DFT results

compound	space group	functional	result
triclinic C32H26Mn2N4O10	#2	r²SCAN+rVV10	depth of the opposite-spin VBM below the overall VBM 1.88 eV; spin splitting between the conduction band edges 0.10 eV
monoclinic Y6SnAs2Te3	#12	r²SCAN+rVV10	unscreened free-carrier plasma energy ħω_p 3.56 eV; smallest principal Drude plasma energy ħω_p 3.02 eV; position of the lowest plasmon resonance 15.70 eV; fraction of incident sunlight absorbed by an opaque specimen 63 %; T_lum (film thickness 10 nm) 48 %; hyperbolic bandwidth 0.06 eV